Simulation summary

Li2AlRhO4 [P2/m] | PET-OMat-S (machine-learned potential) (remark: without LO-TO splitting) | highest-frequency Γ mode without LO–TO splitting 602 cm⁻¹
V3CuN [Pm-3m], fixed Co3CuN cell | PET-OMat-S (machine-learned potential) (remark: without LO-TO splitting) | highest-frequency Γ mode without LO–TO splitting 938 cm⁻¹
Cd4ZnS4Se [R3m] | r2SCAN (remark: without LO-TO splitting) | highest-frequency Γ mode without LO–TO splitting 320 cm⁻¹
Cs2BaSn2Te4 [C2/m] | PBEsol (remark: without LO-TO splitting) | highest-frequency Γ mode without LO–TO splitting 159 cm⁻¹